DFT results

NiPdAs (P-62m), r2SCAN-relaxed structure by r2SCAN meta-GGA → average carrier speed at the Fermi level 4.17 ×10⁵ m/s
Pt3Bi2Se2 (I213), r2SCAN-relaxed structure by LAK → average carrier speed at the Fermi level 6.78 ×10⁵ m/s
ZrRhGe (Pnma), r2SCAN-optimized geometry with lattice parameters b < a < c by r2SCAN meta-GGA → average carrier speed at the Fermi level 3.24 ×10⁵ m/s
TiP-type ZrAs (P63/mmc), r2SCAN-relaxed structure by r²SCAN + SOC → average carrier speed at the Fermi level 4.74 ×10⁵ m/s
MnP-type PdSi, r2SCAN-optimized geometry with lattice parameters b < a < c by r2SCAN meta-GGA → average carrier speed at the Fermi level 8.40 ×10⁵ m/s
TaRhTe4 (Pmn21), r2SCAN-relaxed structure, a < b < c by r2SCAN meta-GGA (remark: without dispersion, so weakly bound layers or chains may lie too far apart; its Fermi surface is small, so slight doping could change this greatly) → average carrier speed at the Fermi level 2.70 ×10⁵ m/s
Na3AgIn2 (Fd-3m), r2SCAN structure by DFT (PBEsol) → average carrier speed at the Fermi level 4.03 ×10⁵ m/s
cubic Laves phase TiCr2, r2SCAN-relaxed structure by r2SCAN meta-GGA → average carrier speed at the Fermi level 4.72 ×10⁵ m/s
Nb4NiSi (P4/mcc), r2SCAN-relaxed structure by r²SCAN + SOC → average carrier speed at the Fermi level 2.31 ×10⁵ m/s
Hf3As2 (Pnma), r²SCAN geometry, b < c < a setting by HSE06 hybrid DFT → average carrier speed at the Fermi level 4.20 ×10⁵ m/s
TaH2 (Fm-3m), r2SCAN-relaxed structure by LAK → average carrier speed at the Fermi level 6.27 ×10⁵ m/s
Pd2PbBi (Cmc21), r2SCAN structure, axes b < a < c by DFT (PBEsol) → average carrier speed at the Fermi level 6.01 ×10⁵ m/s